Simulation summary

Task: estimate the r²SCAN result for a neutral Y(i) center in BaY2O4 [Fd-3m] (28 atoms per supercell).
Answer: largest host-atom relaxation distance 2.151 Å

Q: What does PBEsol give for a neutral N(i) center in ordered LaAgSi0.5Sn0.5 [P3m1] (24 atoms per supercell)?
A: The largest host-atom relaxation distance is 0.893 Å.